Crystal & Case & Method & Remark & Result \\
\hline
reduced-density amorphous InGaZnO$_{4}$ (ρ = 5.24 g cm⁻³) & O atom (bonded to 1 In, 1 Ga and 1 Zn; 3.18 Å from the defect) at an O vacancy holding one H (charge +1; as H on metal; the missing O was bonded to 2 Ga and 1 Zn; nearest metals Ga at 1.8 Å, Ga at 2.1 Å, Zn at 2.7 Å, In at 3.6 Å and In at 3.9 Å) & r2SCAN & such values missed their lab check; a learned potential made the glass & ¹⁷O NMR quadrupolar coupling parameter C_Q 5.34 MHz; asymmetry η$_{Q}$ of the quadrupole coupling tensor 0.39 \\
a-InGaZnO (In:Ga:Zn = 1:2:1) & Ga atom (neighbours O at 1.82, 1.83 and 1.90 Å; H at 2.20 Å; nearest metal Zn at 2.74 Å; 1.72 Å from the defect) with the most spin in its sphere at an O vacancy holding one H (charge 0; as H on metal; the missing O was bonded to 1 In, 2 Ga and 1 Zn; nearest metals Ga at 1.7 Å, In at 1.8 Å, Ga at 2.1 Å, Zn at 2.6 Å and Zn at 3.6 Å) & r2SCAN & not checked against measurements; a learned potential made the glass; this method's Ga and In couplings were 30 to 70% too small in two measured radicals; the isotropic part lacks core polarization; this form is never the stable one in HSE06 & A$_{iso}$(⁶⁹Ga) 1295 MHz; smallest-magnitude principal value of the ⁶⁹Ga hyperfine tensor 1229 MHz; principal ⁶⁹Ga hyperfine coupling constant of intermediate magnitude 1234 MHz; principal value of A(⁶⁹Ga) with the largest magnitude 1422 MHz \\
aqueous cleavage of the Si-Si bond of Si(OSiH3)(SiH3)(OH)-SiH3 (a cluster model of silicon with oxygen) by F⁻ & 3 additional explicit H₂O, etchant at 1 mol L⁻¹, associative reaction path & ωB97M-V/C-PCM//B3LYP-D4 & this method missed its lab check & Gibbs free energy of activation ΔG‡ at 25 °C for the greatest climb from the reactants or any previously reached minimum 44.5 kJ/mol; base-10 logarithm of the per-bond Eyring rate in s⁻¹ at 25 °C and an etchant concentration of 1 mol L⁻¹ 5.0 \\
the gas-phase dissociative electron attachment e⁻ + TiF4(thf) → TiF3(thf)⁻ (as loosely held pieces) + F & thf: tetrahydrofuran & r²SCAN-D4//ωB97X-D3(BJ) & not checked against measurements; a ground state's spin is unsure & thermochemical threshold at 0 K 5.59 eV \\